1. β-Si3N4(0001) surface with 6.0 NH2 and 6.0 NH groups per nm², Cl atom (bonded to Ge; Cl-Ge 2.37 Å; one of 2 alike) of intact adsorbed GeCl4, coverage 0.67 per nm²: r2SCAN+rVV10 (remark: a bond of the surface opens) height h above the top non-H atom of the adsorbate-free slab 1.7 angstrom
2. reaction RuCl2(NH2)(g) + e⁻ → RuCl(NH2)⁻(g) + Cl(g): B2GP-PLYP-D3(BJ)//ωB97X-D3(BJ) (remark: not checked against measurements) thermodynamic energy threshold E_thr at 0 K 1.26 eV
3. 4H-SiC, point defect Au_{Si}, on the hexagonal site of Si, net spin 2 μB at charge +1 and 3 μB at charge 0: HISS (remark: such values missed their lab check) Eem for electron capture at q = +1 (vertical, if radiative) 2.81 eV, vertical optical ionization energy, electron to the conduction band, initial charge state 0 3.33 eV, vertical emission energy for radiative hole capture at charge state 0 0.35 eV, vertical optical transition energy for hole ionization at q = +1 0.87 eV
4. clean W(110), MoCl5 adsorbed on a full inhibitor layer of butanethiol (bound by BuSH → C4H9* + S* + ½ H2; 2.7 per nm²), 1.48 nm² cell: r2SCAN+rVV10 (remark: the inhibitors move aside, over an unknown barrier) closest approach of the molecule's Cl to any surface W atom 2.45 angstrom, closest approach of the molecule's Mo to any surface W atom 2.65 angstrom, height of the precursor Mo atom above the topmost heavy atom of the undisturbed layer -2.3 angstrom, adsorbate net charge from Bader analysis -1.80 e
5. CH3C(CH2)NCCH3 adsorbate on CoSi2(111), Si-terminated: RPBE//rev-vdW-DF2 (remark: the same calculation in rev-vdW-DF2 missed its lab check) ΔE_form with CH4, NH3 and H2 gases as the energy reference 6.41 eV
6. rutile GeO2 (P42/mnm), vacancy of O next to a vacancy of O, charge 0, atom: O with 2 Ge at 1.81 to 1.82 Å, 2.8 Å from the defect: HSE06 ΔSCF on r2SCAN geometries (remark: such values missed their lab check) ΔEB(O 1s) relative to the perfect crystal -1.13 eV
7. gas-phase dissociative ionization e⁻ + InMe2(nPr) → InMe(nPr)⁺ + CH3 + 2 e⁻: ωB97M-V//ωB97X-D3(BJ) (remark: not checked against measurements) thermodynamic energy threshold E_thr at 0 K 8.39 eV
8. underdense amorphous InGaZnO4 of density 4.75 g/cm³, Zn atom (bonded to 4 O; 3.62 Å from the defect) at an O vacancy (charge 0; the missing O was bonded to 2 In and 1 Zn; nearest metals In at 2.1 Å, In at 2.2 Å, Zn at 2.5 Å, Zn at 2.8 Å and Zn at 3.6 Å): DFT (r2SCAN) (remark: such values missed their lab check; a learned potential made the glass) ⁶⁷Zn quadrupole coupling constant (C_Q) 15.3 MHz, EFG tensor asymmetry 0.59
9. bilayer of a-Hf0.5Zr0.5O2 on top of a-SiO2, O atom (bonded to 2 Si at 1.63 Å with an angle of 130°; 5.9 Å into the amorphous SiO2 from the interface) in a stack: r2SCAN ΔSCF on HSE06 geometries (remark: atoms' shifts narrowly missed their lab check; one small model of the interface; includes this model's interface dipole) ΔEB(O 1s) referenced to the average line position inside the a-Hf0.5Zr0.5O2 layer 2.07 eV
10. zinc-blende SiGe, point defect Cu_{i}, an ordered alloy, in its lowest form at each charge: DD-r2SCAN (remark: not checked against measurements) Ω_rel at q = 0 6.9 Å3, dE_f/dε for biaxial strain in the (001) plane, tension positive, q = 0 -49 meV/%, dE_f/dε (uniaxial stress ∥ [110], tensile ε > 0, q = 0) -23 meV/%
11. gaseous Rh(MeCp)(C2H4), name: (ethylene)(methylcyclopentadienyl)rhodium: ωB97X-D3(BJ) distance from the Rh centre to the nearest ligand C atom 2.063 angstrom, longest Rh–C distance from the central atom to a ligand 2.270 angstrom, C2H4-Rh-MeCp angle 144 degrees
12. gas-phase reaction RuCp2 + SiCl(OSiH3)3 → RuCpCl + Si(OSiH3)3(cyclo[CHCHCHCHCH]), second reactant: a molecular model of a chloride; surface modeled: silica: transition-state theory with Eckart tunneling on ωB97M-V//ωB97X-D3(BJ) (remark: not checked against measurements) log10 of the reaction efficiency k/k_coll at 100 °C in the high-pressure limit -38.6, log10 of the reaction efficiency k/k_coll at 200 °C in the high-pressure limit -32.0, log10 of the reaction efficiency k/k_coll at 300 °C in the high-pressure limit -27.6, log10 of the reaction efficiency k/k_coll at 400 °C in the high-pressure limit -24.5